{"compound": "reaction Ru(C2H5)Cp(CO)2* → Ru(CH3CH)Cp(CO)2* + H* on Ru(10-11)", "method": "rev-vdW-DF2", "remark": "this method puts whole depositions too far uphill; an adsorbate's ring lies on the surface, and has nearly left its metal", "reaction energy for separately adsorbed reactants and products [eV]": -1.10}
{"compound": "Si(001)/SiO2/Hf0.5Zr0.5O2 stack", "system": "Si atom (bonded to 1 O at 1.68 Å and 3 Si at 2.39 to 2.49 Å; 1.3 Å from the defect's centre; 0.3 Å into the Si from the Si/SiO2 interface at the channel's upper face) at an O vacancy (charge 0; 0.1 Å into the amorphous SiO2 from the Si/SiO2 interface at the channel's upper face) in a stack", "method": "HSE06 ΔSCF", "remark": "atoms' shifts narrowly missed their lab check; one small model of the interface; the frozen core made Si's shifts 12% too large in test molecules", "XPS binding-energy shift of Si 2p from the same atom's defect-free value [eV]": -0.65}
{"compound": "adsorbed CH3CH(CH3)OH on Si/Ti-terminated Ti5Si3(0001)", "method": "rev-vdW-DF2", "remark": "this method missed its lab check on binding energies; the program warned about an electronic state", "harmonic free energy of adsorption at 10 Pa and 200 °C [eV]": 0.03, "harmonic free energy of adsorption at 10 Pa and 300 °C [eV]": 0.28, "harmonic free energy of adsorption at 10 Pa and 400 °C [eV]": 0.52}
{"compound": "first transition state in the aqueous oxidation of the Si-H bond of SiH(SiH3)(OH)-H (a cluster model of silicon) by HO2⁻", "system": "3 further explicit waters, etchant at 1 mol/L, multistep oxidation; at this point: Si-O forms", "method": "B3LYP-D4/C-PCM", "Si(central)–H(leaving) bond length [Å]": 1.488, "imaginary frequency magnitude [cm^-1]": 69, "Si···O distance for the bond being formed [Å]": 2.314, "angle of the bond being formed to the leaving-group bond [°]": 77}
{"compound": "dried amorphous SiO2, with strained, exposed Si and 1.4 free OH per nm²", "system": "reaction O-H* + SiH3(NiPr2) → O-SiH3* + HNiPr2 (first ligand exchange), lateral cell size 1.45 nm²", "method": "HSE06-D3(BJ)//r2SCAN+rVV10 with a CCSD(T) cluster correction", "remark": "not checked against measurements; one patch of a glass that a learned potential made", "reaction energy from separated reactants to separated products [eV]": -0.90, "reaction energy ΔE_r before product desorption, referenced to the separated reactants [eV]": -1.60, "desorption energy E_des of the gaseous product [eV]": 0.70}
{"compound": "cubic calcium difluoride", "system": "calcium vacancy defect (v_Ca), spin state with total moment 1 μB for defect charge -1 and 0 μB for defect charge -2", "method": "DD-r2SCAN", "total mass-weighted distortion ΔQ (-1/-2) [amu^½ Å]": 6.28, "maximum displacement of any atom between the q = -1 and q = -2 geometries [Å]": 1.20}
{"compound": "reactant complex of the gas-phase reaction CoCp2 + Si(OCH3)(OSiH3)3 → Co(CH3O)Cp + Si(OSiH3)3(cyclo[CHCHCHCHCH])", "system": "doublet; second reactant: a molecular model of a methoxy group; surface modeled: silica", "method": "ωB97X-D3(BJ)", "S − S(separated reactants) at 298 K and 1 bar [J/(mol K)]": -164.9, "sum of Hirshfeld charges on the atoms of the first reactant [e]": 0.00, "net spin population on the first reactant fragment": 1.00}
{"compound": "gas-phase dissociation WO2(OtBu)2 → WO(OtBu)2 + O", "method": "ωB97M-V//ωB97X-D3(BJ)", "remark": "not checked against measurements", "bond dissociation energy (BDE) at 0 K [eV]": 6.80}
{"compound": "amorphous In-Ga-Zn oxide (In:Ga:Zn = 2:1:1)", "system": "In atom (bonded to 6 O; 3.95 Å from the defect) at an O vacancy holding two H (charge 0; as two H on metals; the missing O was bonded to 1 In, 2 Ga and 1 Zn; nearest metals Ga at 1.7 Å, Zn at 1.8 Å, In at 2.2 Å, Ga at 3.1 Å and In at 3.7 Å)", "method": "r²SCAN", "remark": "not checked against measurements; a learned potential made the glass; with the core hole its sign may differ", "In 1s XPS binding energy shift (initial-state approximation) referenced to the mean of all In sites in the defect-free film [eV]": -0.41, "In 1s BE shift (initial state only, same atom, defective minus pristine) [eV]": -0.29}
{"compound": "amorphous In-Ga-Zn oxide (In:Ga:Zn = 2:1:2)", "system": "O atom (of those within 4 Å) whose 1s level changes most at an O vacancy holding one H (charge +1)", "method": "LAK ΔSCF on r2SCAN geometries", "remark": "not checked against measurements; a learned potential made the glass; without the cell's charged background, about 0.2 eV higher per unit of positive charge; some sites include a lasting rearrangement of the glass", "O 1s XPS binding-energy shift from the element's mean in the defect-free film (21-site average) [eV]": 0.12, "O 1s chemical shift with respect to the average O 1s binding energy in the defect-free film, lowest of 21 sites [eV]": -0.46, "E_b(O 1s, highest of 21 sites) − E_b(O 1s, defect-free film mean) [eV]": 0.87}
{"compound": "free-standing (11-20) La2O3 slab (hexagonal, P-3m1) comprising 8 cation layers", "system": "2 adsorbed H2O per face per 41 Å² surface unit cell, indices based on a 3.9 × 3.9 × 6.1 Å unit cell", "method": "one-shot HSE06 on r2SCAN+rVV10 orbitals and geometries", "remark": "not checked against measurements; sensitive to the arrangement of H; the k-mesh can miss a band edge", "depth of the bulk conduction band minimum below the mean vacuum level of the two faces [eV]": 0.20}
{"compound": "gaseous InMeF", "system": "name: fluoro(methyl)indium", "method": "binary-encounter-Bethe (BEB) theory on G0W0 levels//ωB97X-D3(BJ)", "remark": "not checked against measurements", "electron-impact TICS at 70 eV [Å²]": 8.69, "electron-impact TICS at 100 eV [Å²]": 8.75, "electron-impact TICS at 200 eV [Å²]": 7.44, "electron-impact TICS at 500 eV [Å²]": 4.69, "electron-impact TICS at 1000 eV [Å²]": 2.94}
{"compound": "baddeleyite-type hafnium(IV) oxide", "system": "tantalum substitutional on hafnium neighboring hydrogen in an interstitial position (Ta_Hf–H_i), total magnetic moment 1 μB for q = +1 and 0 μB for q = 0, metastable configuration at q = +1", "method": "r²SCAN", "remark": "one charge is never the lowest (negative U); from an extrapolated curve; such values missed their lab check", "structural relaxation energy of the q = 0 state from the atomic positions of the q = +1 state [eV]": 3.15}
{"compound": "wurtzite aluminium nitride", "space_group": "P63mc", "system": "scandium substitutional on aluminum neighboring an aluminum vacancy defect (Sc_Al–v_Al), charge -1, spin 1, about Cs symmetry, nucleus: N with 4 Al at 1.89 to 1.90 Å, 2.91 Å from the atom with the most spin, mean of 2 alike", "method": "PBEsol on HSE06 geometries", "¹⁴N isotropic hyperfine coupling constant [MHz]": 1.31, "¹⁴N anisotropic hyperfine constant b (A∥ = a + 2b) [MHz]": 1.05, "C_Q(¹⁴N) [MHz]": -0.06, "N↑ − N↓ in the atom's Voronoi cell [electrons]": 0.038}
{"compound": "copper (Cu)", "space_group": "Fm-3m", "system": "pair of substitutional cobalt (replacing copper) and interstitial boron atoms, 3.06 Å pair in a 108-site cell, 3 host atoms common to both first shells, B–Cu coordination number 6", "method": "r²SCAN", "remark": "a lower filling of the d orbitals may be missing", "magnetic moment on the Co atom [μB]": 1.89, "magnetic moment on the B atom [μB]": 0.00}
{"compound": "amorphous In-Ga-Zn-O (In:Ga:Zn = 3:2:1)", "system": "O atom (bonded to 2 In and 1 Ga; 3.27 Å from the defect) at an O vacancy holding one H (charge +1; as H on metal; the missing O was bonded to 2 In and 2 Ga; nearest metals Ga at 1.8 Å, Ga at 2.1 Å, In at 2.5 Å, In at 2.6 Å and In at 3.6 Å)", "method": "r²SCAN", "remark": "not checked against measurements; a learned potential made the glass; without the cell's charged background, about 0.2 eV higher per unit of positive charge; with the core hole its sign may differ", "O 1s XPS binding energy shift (initial-state approximation) referenced to the mean of all O sites in the defect-free film [eV]": -0.80, "O 1s BE shift (initial state only, same atom, defective minus pristine) [eV]": 0.12}
{"compound": "InGaZnO4 quenched into the amorphous state at 3 K ps⁻¹", "system": "Ga atom (bonded to 5 O; 3.00 Å from the defect) at an O vacancy holding one H (charge -1; as H on metal; the missing O was bonded to 2 Ga and 2 Zn; nearest metals Ga at 1.6 Å, Zn at 1.7 Å, Zn at 2.0 Å, Ga at 2.5 Å and Zn at 3.4 Å)", "method": "HSE06 on r2SCAN geometries", "remark": "such values missed their lab check; a learned potential made the glass; it may ionize in a larger cell; metals trap two of the electrons, and in HSE06 such forms are almost never as stable as charge +1", "⁷¹Ga C_Q [MHz]": -16.3}
{"compound": "rhenium-doped 2H-MoS2 (P63/mmc) at a doping level of 5.8×10²⁰ atoms/cm³ (3.12% Mo-site substitution)", "system": "bulk layered host at its undoped r2SCAN+rVV10 lattice constants, regularly spaced neutral dopants, without spin-orbit effects", "method": "TASK on r2SCAN+rVV10 geometries", "remark": "the same calculation in HSE06 missed its lab check; the band edge that is followed isn't the host's outermost in this method", "computed E_g(doped) − E_g(undoped), taken between host-like band edges [eV]": -0.009}
{"compound": "vapor-phase ligand metathesis of RhCl3 with GeH4 giving RhHCl2 and GeH3Cl", "method": "r2SCAN-D4//ωB97X-D3(BJ)", "remark": "not checked against measurements; a ground state's spin is unsure; a lower saddle may exist", "298 K enthalpy of the transition structure for elementary step 1 of 2 on the singlet PES relative to infinitely separated reactants [kJ/mol]": -50.9}
{"compound": "reaction H2* → 2 H* on Si-terminated C54-TiSi2(111) precovered with 17.6 H per nm²", "system": "lateral cell area: 1.36 nm²", "method": "harmonic transition-state theory on optB88-vdW//rev-vdW-DF2", "remark": "the same calculation in rev-vdW-DF2 missed its lab check on clean surfaces' barriers; the layer has a lower arrangement that the search missed; the barrier may be too high, as the path starts above the reactants' lowest state; the surface itself rearranges; the layer rearranges into a higher form than its reference, and a lower one may exist; the search may have missed a lower arrangement of the layer; may include a further rebuilding of the surface; DFT didn't follow the whole path", "log10(reaction probability per collision from the gas) at 300 °C, site blocking by the layer ignored": -5.5}
{"compound": "MgZn3Se4", "space_group": "P-43m", "system": "tin substitutional on selenium (Sn_Se), alloy with an ordered atomic arrangement", "method": "r²SCAN", "remark": "the spin is unsure", "number of unpaired electrons in the +3 charge state": 1, "number of unpaired electrons in the +1 charge state": 1, "number of unpaired electrons in the -1 charge state": 1}
{"compound": "In2O3 with an amorphous structure", "system": "O atom (bonded to 4 In; to 3 In without the defect; 3.19 Å from the defect) at an O vacancy holding one H (charge +1; as H on metal; the missing O was bonded to 3 In; nearest metals In at 2.1 Å, In at 2.2 Å, In at 2.3 Å, In at 3.1 Å and In at 3.2 Å)", "method": "r²SCAN", "remark": "not checked against measurements; a learned potential made the glass; without the cell's charged background, about 0.2 eV higher per unit of positive charge; with the core hole its sign may differ", "O 1s XPS binding energy shift (initial-state approximation) referenced to the mean of all O sites in the defect-free film [eV]": 0.07, "O 1s BE shift (initial state only, same atom, defective minus pristine) [eV]": 0.04}
{"compound": "amorphous MgSiO3 with one added Zn atom", "system": "charge state 0, averaged over the lowest-energy site in each cell", "method": "r2SCAN+rVV10 on r2SCAN geometries", "remark": "not checked against measurements; a learned potential made the glass", "solution energy relative to bulk Zn [eV]": 1.11, "solution energy relative to a free Zn atom [eV]": -0.58}
{"compound": "amorphous InZnO_x (In/Zn = 1/2)", "system": "19 non-hydroxyl O atoms (those within 4 Å of the defect) at an O vacancy holding two H (charge +2; as one H on metal and a hydroxyl; the missing O was bonded to 1 In and 3 Zn; nearest metals Zn at 1.9 Å, Zn at 2.0 Å, In at 2.2 Å, Zn at 2.2 Å and Zn at 2.8 Å)", "method": "r²SCAN", "remark": "not checked against measurements; a learned potential made the glass; without the cell's charged background, about 0.2 eV higher per unit of positive charge", "mean initial-state chemical shift in O 1s binding energy with respect to the same sites in the defect-free host [eV]": 0.09}
{"compound": "amorphous In-Ga-Zn-O (In:Ga:Zn = 1:4:1)", "system": "O atom (bonded to 1 In, 1 Ga and 1 Zn; 3.66 Å from the defect) at an O vacancy (charge +2; the missing O was bonded to 1 Ga and 2 Zn; nearest metals Ga at 2.2 Å, Zn at 2.4 Å, Zn at 2.6 Å, Ga at 3.2 Å and Ga at 3.5 Å)", "method": "LAK on r2SCAN geometries", "remark": "such values missed their lab check; a learned potential made the glass; includes a lasting rearrangement of the glass", "¹⁷O quadrupole coupling constant (C_Q) [MHz]": 4.86}
{"compound": "atomic H adsorbed on Al-terminated θ-CuAl2(001) precovered with 6.8 I per nm²", "system": "lateral cell area: 1.46 nm²", "method": "RPBE//rev-vdW-DF2", "remark": "the same calculation in rev-vdW-DF2 missed its lab check on clean surfaces; the surface itself rearranges", "formation energy relative to H2(g) [eV]": 0.08, "shift in adsorption energy vs. the clean surface (positive if weaker) [eV]": 0.11}
{"compound": "platinum dialuminide (PtAl2)", "space_group": "Fm-3m", "system": "free-standing (110) slab, 0.63 nm thick,, number of atomic layers N = 3", "method": "PBEsol on rescaled r2SCAN geometries", "remark": "this method missed its lab check on elements' work functions", "workfunction ϕ [eV]": 4.59}
{"compound": "Al(CH3CH(CH2)CH3)3I adsorbed on Al/Cu-terminated η2-CuAl(001) (axes b < c < a)", "method": "rev-vdW-DF2", "net adsorbate charge (Bader partitioning of the electron density) [e]": -0.90, "ΔΦ_ads at an area of 1.48 nm² per adsorbate [eV]": 0.16, "largest harmonic frequency of the adsorbed species [cm^-1]": 3012}
{"compound": "shorted MIM capacitor with a wurtzite Al0.67Sc0.33N(0001) dielectric and Mo(110) electrodes", "system": "8 cation planes thick, ordered alloy with zigzag chains of the rarer cation, bcc Mo strained to fit the film, abrupt single-domain model, with 1/3 N removed for each outermost cation at its top interface, polarized away from the top interface", "method": "PBEsol with a finer k-mesh on r2SCAN+rVV10 geometries", "remark": "not checked against measurements; includes any change in the interface's reconstruction", "energy change from the stoichiometric interface (relative to N2 at 0 K, uncorrected) [eV per N removed]": 1.98}
{"compound": "CHF3 adsorbate on a clean wurtzite ZnO(10-10) slab", "system": "molecularly adsorbed at 0.75 per nm²", "method": "ωB97M-V//r2SCAN+rVV10", "remark": "not checked against measurements", "E_ads (negative for stable adsorption) [eV]": -0.60}
{"compound": "bare Rh(111)", "system": "Ga atom (bonded to 3 Cl, and to Rh of the surface) of intact adsorbed GaCl3, coverage 1.01 per nm²", "method": "PBEsol ΔSCF on r2SCAN+rVV10 geometries", "remark": "its lab check passed, but had no case like this; its calibration, in a metal, may not carry over; at best metastable, as a reacted form is lower", "BE(Ga 2p3/2) relative to the Fermi edge with single-line experimental calibration [eV]": 1116.64}
{"compound": "4H-carborundum", "space_group": "P63mc", "system": "oxygen substitutional on carbon neighboring a sulfur substitutional on carbon (O_C–S_C), lowest-energy configuration for each charge state", "method": "DD-r2SCAN", "remark": "not checked against measurements", "relaxation volume ΔV_rel of the +1 charge state, Fermi energy at the valence band edge [Å3]": 11.5, "trace of the relaxation volume tensor for q = +1, E_F at the CBM [Å3]": 12.0, "dΔE_f/dε for (001) in-plane biaxial strain (positive in tension), q = +1, ε_F = 0 at the VBM [meV/%]": -358, "strain derivative of the defect formation energy for uniaxial stress along [100] (tensile strain positive), charge state +1, E_F at the VBM, minimum over defect orientations [meV/%]": -257, "max. dE_f/dε over orientations (uniaxial stress ∥ [100], tensile ε > 0, q = +1, E_F = E_VBM) [meV/%]": -55}